Calculated properties

[GGA-PBE] Cu3AgO2 [R-3m] (remark: doubtful: the cell and its end members may not have kept one structure): energy of mixing from Cu2O and Ag2O in the Pn-3m structure = -31.72 meV/atom